| Compound | Case | Theory | Remark | Result |
|---|---|---|---|---|
| H interstitial in amorphous In-Ga-O (In:Ga = 2:1) | N = 180 atoms, sample 1 | r²SCAN + transition-state theory | a learned potential made the glass; the activation energy is too high, to judge by measurements | log10 of the diffusivity's Arrhenius prefactor in cm²/s (charge +1, 100 to 400 °C) -1.6 |
| interstitial hydrogen in low-density amorphous InGaZnO4 (4.75 g/cm³) | N = 168 atoms, sample 5 | r²SCAN + transition-state theory | a learned potential made the glass; the activation energy is too high, to judge by measurements | log10 of the diffusivity's Arrhenius prefactor in cm²/s (charge +1, 100 to 400 °C) -1.3 |
| H_i in a-In-Ga-Zn-O (In:Ga:Zn = 2:2:1) | N = 168 atoms, sample 5 | DD-PBE0 + transition-state theory with r²SCAN prefactors | a learned potential made the glass; the activation energy is too high, to judge by measurements | log10 of the diffusivity's Arrhenius prefactor in cm²/s (charge +1, 100 to 400 °C) -0.6 |
| missing oxygen atom in amorphous In-Ga-Zn oxide with In, Ga and Zn in the atomic ratio 2:1:1 | N = 171 atoms, sample 3 | HSE06 + transition-state theory with r²SCAN prefactors | a learned potential made the glass; not checked against measurements | log10 of the diffusivity's Arrhenius prefactor in cm²/s (charge +2, 100 to 400 °C) -0.2 |
| O vacancy in a-In2O3 | N = 180 atoms, sample 7 | HISS + transition-state theory with r²SCAN prefactors | a learned potential made the glass; not checked against measurements; corrected for the glass's own relaxation | log10 of the diffusivity's Arrhenius prefactor in cm²/s (charge +2, 100 to 400 °C) -0.4 |